First-principles data

Mn2TaGa (space group P4/mmm) by r2SCAN => imaginary dielectric function ε_2 (interband only) at 0.5 eV 32, imaginary dielectric function ε_2 (interband only) at 0.75 eV 21, imaginary dielectric function ε_2 (interband only) at 1 eV 24, imaginary dielectric function ε_2 (interband only) at 1.25 eV 25, imaginary dielectric function ε_2 (interband only) at 1.5 eV 27, imaginary dielectric function ε_2 (interband only) at 2 eV 21